Simulation summary

Calculations on Ti<sub>2</sub>NiGa<sub>2</sub> (space group #127) with r²SCAN yield a permittivity at 633 nm (ε1) of 1.7 and a permittivity at 633 nm (ε2) of 29. Calculations on W<sub>5</sub>Ge<sub>3</sub> (space group #140) with r²SCAN yield a permittivity at 633 nm (ε1) of 0.02 and a permittivity at 633 nm (ε2) of 23. Calculations on V<sub>2</sub>NiGa (space group #71) with r²SCAN yield a permittivity at 633 nm (ε1) of 2.3 and a permittivity at 633 nm (ε2) of 20. Calculations on YCuAu4Ga2 (space group R-3m) with r²SCAN yield a permittivity at 633 nm (ε1) of -15 and a permittivity at 633 nm (ε2) of 12. Calculations on Ti5NbFe4 (space group P4/mmm) with r²SCAN yield a permittivity at 633 nm (ε1) of 12 and a permittivity at 633 nm (ε2) of 34. With r²SCAN, we obtain for Pd<sub>4</sub>Pt<sub>3</sub> (space group #12) a permittivity at 633 nm (ε1) of -21 and a permittivity at 633 nm (ε2) of 22. Calculations on HfRh<sub>2</sub>Cu (space group #225) with r²SCAN yield a permittivity at 633 nm (ε1) of -4.3 and a permittivity at 633 nm (ε2) of 17. With r²SCAN, we obtain for CaY<sub>4</sub>Cu<sub>5</sub> (space group #123) a permittivity at 633 nm (ε1) of -3.6 and a permittivity at 633 nm (ε2) of 5.1. Calculations on NiTeSe<sub>3</sub> (space group #12) with r²SCAN yield a permittivity at 633 nm (ε1) of -0.99 and a permittivity at 633 nm (ε2) of 19. With r²SCAN, we obtain for YPt<sub>6</sub>Ga<sub>4</sub> (space group #187) a permittivity at 633 nm (ε1) of 0.23 and a permittivity at 633 nm (ε2) of 22. With r²SCAN, we obtain for ScFeNi2C (space group P4/mmm) a permittivity at 633 nm (ε1) of 2.7 and a permittivity at 633 nm (ε2) of 17. Calculations on LaAgGa<sub>6</sub> (space group #123) with r²SCAN yield a permittivity at 633 nm (ε1) of -1.2 and a permittivity at 633 nm (ε2) of 22. With r²SCAN, we obtain for Sc<sub>3</sub>Pt<sub>12</sub>Al (space group #123) a permittivity at 633 nm (ε1) of 16 and a permittivity at 633 nm (ε2) of 27. With r²SCAN, we obtain for Y<sub>3</sub>IrAu<sub>2</sub>In<sub>3</sub> (space group #189) a permittivity at 633 nm (ε1) of 6.7 and a permittivity at 633 nm (ε2) of 18. Calculations on Ba<sub>2</sub>Pt<sub>4</sub>Zn<sub>3</sub>Sn (space group #115) with r²SCAN yield a permittivity at 633 nm (ε1) of -8.8 and a permittivity at 633 nm (ε2) of 16. With r²SCAN, we obtain for Ta<sub>2</sub>Fe<sub>3</sub>Sn (space group #194) a permittivity at 633 nm (ε1) of 1.9 and a permittivity at 633 nm (ε2) of 20. Calculations on Sc<sub>4</sub>Ge<sub>2</sub>N (space group #139) with r²SCAN yield a permittivity at 633 nm (ε1) of 7.9 and a permittivity at 633 nm (ε2) of 18. With r²SCAN, we obtain for ZrCu<sub>4</sub>Ge<sub>2</sub> (space group #136) a permittivity at 633 nm (ε1) of 1.7 and a permittivity at 633 nm (ε2) of 18. With r²SCAN, we obtain for LaAu<sub>2</sub>GaAl (space group #129) a permittivity at 633 nm (ε1) of -6.3 and a permittivity at 633 nm (ε2) of 16. Calculations on CaLa<sub>3</sub>P<sub>4</sub> (space group #221) with r2SCAN+rVV10 yield a permittivity at 633 nm (ε1) of 4.4 and a permittivity at 633 nm (ε2) of 5.0. Calculations on YRu<sub>3</sub>Si<sub>7</sub> (space group #167) with r²SCAN yield a permittivity at 633 nm (ε1) of 14 and a permittivity at 633 nm (ε2) of 12. With r²SCAN, we obtain for Sr<sub>3</sub>Ir<sub>4</sub>Ga<sub>4</sub> (space group #217) a permittivity at 633 nm (ε1) of -1.7 and a permittivity at 633 nm (ε2) of 10. With r²SCAN, we obtain for Ta<sub>2</sub>Pd<sub>9</sub>Ga (space group #123) a permittivity at 633 nm (ε1) of 11 and a permittivity at 633 nm (ε2) of 39. Calculations on BaAl<sub>3</sub>Ge<sub>2</sub> (space group #12) with r²SCAN yield a permittivity at 633 nm (ε1) of 15 and a permittivity at 633 nm (ε2) of 23. Calculations on LaPt<sub>9</sub>In<sub>2</sub> (space group #166) with r²SCAN yield a permittivity at 633 nm (ε1) of -6.9 and a permittivity at 633 nm (ε2) of 32. Calculations on V<sub>2</sub>Mo (space group #69) with r²SCAN yield a permittivity at 633 nm (ε1) of -1.8 and a permittivity at 633 nm (ε2) of 27. With r²SCAN, we obtain for Sr3Zn2In9 (space group Immm) a permittivity at 633 nm (ε1) of -9.6 and a permittivity at 633 nm (ε2) of 25. Calculations on LaPdAl3 (space group Pnma) with r²SCAN yield a permittivity at 633 nm (ε1) of 0.03 and a permittivity at 633 nm (ε2) of 21. Calculations on Ca<sub>2</sub>Pt<sub>4</sub>Ge<sub>3</sub>As (space group #115) with r²SCAN yield a permittivity at 633 nm (ε1) of -8.9 and a permittivity at 633 nm (ε2) of 13. With r²SCAN, we obtain for CsCl-type YRh a permittivity at 633 nm (ε1) of -5.1 and a permittivity at 633 nm (ε2) of 8.9. Calculations on Au4Zn2Ga (space group Cmcm) with r²SCAN yield a permittivity at 633 nm (ε1) of -21 and a permittivity at 633 nm (ε2) of 21. With r²SCAN, we obtain for Ba2Au6GaBi (space group C2/m) a permittivity at 633 nm (ε1) of -6.9 and a permittivity at 633 nm (ε2) of 14.